Task: estimate the HSE06 on r2SCAN geometries result for an O atom (bonded to 2 In and 1 Ga; 3.59 Å from the defect) at interstitial H (charge -1; as H on metal; nearest metals Ga at 1.8 Å, In at 1.9 Å, Ga at 2.7 Å, Zn at 3.0 Å and In at 3.1 Å) in amorphous InGaZnO4 (remark: such values missed their lab check; a learned potential made the glass; usually not the lowest form at this charge).
Answer: nuclear quadrupole coupling constant C_Q of ¹⁷O 6.43 MHz